Computed values

crystal; symmetry; theory; result
Sr₂MnN₃; No. 64; DFT (r2SCAN); "m*h,a 0.86 m0; hole mass along the b-axis 4.2 m0; hole eff. mass (c direction) 8.2 m0"
Cs₂ZnPdCl₆; No. 139; r2SCAN+rVV10; "effective mass of holes in the a–b plane 2.3 m0; hole eff. mass (c direction) 1.8 m0"
Tl₃PbCl₅; No. 76; r2SCAN+rVV10; "effective mass of holes in the a–b plane 3.9 m0; hole eff. mass (c direction) 1.5 m0"
TlSbO₄; No. 65; DFT (r2SCAN); "hole eff. mass (c direction) 1.1 m0; m*h,a 2.8 m0; hole mass along the b-axis 14 m0"